Simulation summary

Task: estimate the r2SCAN-D4/SMD//B3LYP-D4 result for aq. HO₂⁻ oxidation of Si(GeH₃)(SiH₃)(OH)-GeH₃ (Si-Ge bond, cluster model for SiGe) (3 further explicit waters, etchant at 1 mol/L, multistep oxidation) (remark: this method missed its lab check).
Answer: free energy of the pre-reaction complex with respect to the isolated reactants at 25 °C -20.1 kJ mol⁻¹, Gibbs free energy of the first transition state (Si-O bond formation) relative to the separated reactants at 25 °C 18.2 kJ mol⁻¹, G(adduct intermediate) − G(separated reactants) at 25 °C -7.6 kJ mol⁻¹, ΔG(TS2) vs. separated reactants (Ge–O forming, Si–Ge and O–O breaking, H transfer, 25 °C) -16.7 kJ mol⁻¹ and relative Gibbs energy of the post-reaction complex (25 °C, separated reactants as zero) -442.9 kJ mol⁻¹

Task: estimate the PBE0-D3(BJ)/SMD//B3LYP-D4 result for the oxidation of the Si-C bond in Si(OSiH₃)₂(OH)-CH₃ (a low-k organosilicate cluster model) by HO₂⁻ in aqueous solution (3 further explicit waters, etchant at 1 mol/L, multistep oxidation) (remark: this method missed its lab check).
Answer: free energy of the pre-reaction complex with respect to the isolated reactants at 25 °C -8.7 kJ mol⁻¹, Gibbs free energy of the first transition state (Si-O bond formation) relative to the separated reactants at 25 °C 41.5 kJ mol⁻¹, G(adduct intermediate) − G(separated reactants) at 25 °C 30.3 kJ mol⁻¹, G(TS2) − G(separated reactants), C–O forming, Si–C breaking, O–O breaking, H transfer, 25 °C 108.2 kJ mol⁻¹ and relative Gibbs energy of the post-reaction complex (25 °C, separated reactants as zero) -340.9 kJ mol⁻¹

Q: What does LC-ωPBE-D3(BJ)/SMD//B3LYP-D4 give for the oxidation of the Ge–H bond in the Ge cluster model Ge(GeH₃)(OH)₂-H by H₂O₂ in aqueous solution (3 further explicit waters, etchant at 1 mol/L, multistep oxidation) (remark: this method missed its lab check)?
A: The free energy of the pre-reaction complex with respect to the isolated reactants at 25 °C is 19.9 kJ mol⁻¹, the G(adduct intermediate) − G(separated reactants) at 25 °C is 92.3 kJ mol⁻¹, the free energy of the second transition state (formation of the H-O bond with cleavage of the Ge-H and O-O bonds) with respect to the isolated reactants at 25 °C is 168.1 kJ mol⁻¹ and the relative Gibbs energy of the post-reaction complex (25 °C, separated reactants as zero) is -360.9 kJ mol⁻¹.

Q: What does ωB97M-V/C-PCM//B3LYP-D4 give for Sc–O bond cleavage in Sc(OH)₂(H₂O)-OSc(OH)₂(H₂O) (a cluster model of Sc₂O₃) by F⁻ in aqueous solution (3 further explicit waters, etchant at 1 mol/L, a path on which the metal first binds the new group) (remark: this method missed its lab check; includes the metal's uptake of water; the metal may hold too few waters; forms with a further bridge, which can be much lower, were left out)?
A: The free energy of the pre-reaction complex with respect to the isolated reactants at 25 °C is -84.5 kJ mol⁻¹, the Gibbs free energy of the first transition state (Sc-F bond formation) relative to the separated reactants at 25 °C is -55.5 kJ mol⁻¹, the ΔG_TS2 (Sc-O breaking + H transfer, T = 25 °C, relative to the free reactants) is -85.5 kJ mol⁻¹ and the relative Gibbs energy of the post-reaction complex (25 °C, separated reactants as zero) is -92.7 kJ mol⁻¹.

Q: What does ωB97M-V/C-PCM//B3LYP-D4 give for HF + HCl attack on the B-O bond of the borosilicate glass cluster BF₂-OSi(OH)₃, aqueous phase (3 further explicit waters, etchant at 1 mol/L, its parts already together, associative path) (remark: this method missed its lab check)?
A: The free energy of the pre-reaction complex with respect to the isolated reactants at 25 °C is 19.5 kJ mol⁻¹, the G(first intermediate, adduct) − G(separated reactants) at 25 °C is -15.9 kJ mol⁻¹, the relative Gibbs energy of the adduct INT2 (25 °C, separated reactants as zero) is -19.4 kJ mol⁻¹ and the relative Gibbs energy of the post-reaction complex (25 °C, separated reactants as zero) is -21.0 kJ mol⁻¹.

Q: What does PBE0-D3(BJ)/SMD//B3LYP-D4 give for the aqueous cleavage of the Si-N bond of Si(NH2)(OH)2-NHSiH3 (a cluster model of silicon nitride) by HF with H3PO4 (3 further explicit waters, etchant at 1 mol/L, its parts already together, associative path) (remark: this method missed its lab check)?
A: The free energy of the pre-reaction complex with respect to the isolated reactants at 25 °C is -21.0 kJ mol⁻¹, the Gibbs free energy of the first transition state (Si-O bond formation) relative to the separated reactants at 25 °C is 8.4 kJ mol⁻¹, the G(first intermediate, adduct) − G(separated reactants) at 25 °C is -15.3 kJ mol⁻¹, the relative Gibbs energy of TS2 (hydrogen transfer, 25 °C, separated reactants as zero) is -11.0 kJ mol⁻¹, the relative Gibbs energy of the adduct INT2 (25 °C, separated reactants as zero) is -40.2 kJ mol⁻¹ and the Gibbs free energy of TS3 (Si–F bond formation with H transfer) relative to the separated reactants at 25 °C is 1.8 kJ mol⁻¹.

Task: estimate the DLPNO-CCSD(T)/CBS//B3LYP-D4 plus ωB97M-V/SMD solvation result for the aqueous cleavage of the Si-O bond of Si(OH)₂-O in the ring Si(OH)₂O(SiH₂O) (a cluster model of strained SiO₂) by HF with HCl (3 further explicit waters, etchant at 1 mol/L, its parts already together, associative path) (remark: this method missed its lab check).
Answer: free energy of the pre-reaction complex with respect to the isolated reactants at 25 °C 15.8 kJ mol⁻¹, Gibbs free energy of the first transition state (Si-F bond formation) relative to the separated reactants at 25 °C 29.9 kJ mol⁻¹ and relative Gibbs energy of the post-reaction complex (25 °C, separated reactants as zero) -115.2 kJ mol⁻¹

Q: What does ωB97M-V/C-PCM//B3LYP-D4 give for HF₂⁻-mediated Si-Si bond rupture of Si(OH)₃-SiH₂BH₃⁻ in aqueous solution, a cluster model of p-type (B-doped) Si (3 further explicit waters, etchant at 1 mol/L, associative path) (remark: this method missed its lab check; continuum solvation is poor at so high a charge)?
A: The free energy of the pre-reaction complex with respect to the isolated reactants at 25 °C is 10.5 kJ mol⁻¹, the Gibbs free energy of the first transition state (Si-F bond formation) relative to the separated reactants at 25 °C is 60.6 kJ mol⁻¹, the G(adduct intermediate) − G(separated reactants) at 25 °C is 53.3 kJ mol⁻¹, the Gibbs free energy of TS2 (Si–Si cleavage and H transfer) relative to the separated reactants at 25 °C is 121.9 kJ mol⁻¹ and the relative Gibbs energy of the post-reaction complex (25 °C, separated reactants as zero) is -116.6 kJ mol⁻¹.